Computed values

We ran LDA on GeSi11 (R3, rhombohedral) and found that its lowest zone-center optical phonon frequency (negative if imaginary) is 88.10 1/cm.
We ran WC on LuWAs3 (R-3c, rhombohedral) (at 2 GPa) and found that its electronic DOS in a window of about ±0.2 eV centered on the Fermi energy is 0.634 states/eV per atom.